{"compound": "isolated slab with 6 metal-atom layers built from bulk P42/nmc HfO2 in the (001) orientation", "system": "indexed on a 3.6 × 3.6 × 5.2 Å cell, 2×1 cell, bare", "method": "one-shot HSE06 on r2SCAN+rVV10 orbitals and geometries", "remark": "not checked against measurements; it may have no barrier to the lower form; only metastable; the k-mesh can miss a band edge", "ionisation energy I (mean of top and bottom faces) [eV]": 8.46, "EA (average of both surfaces) [eV]": 2.89, "computed Eg (counting any surface states) [eV]": 5.57}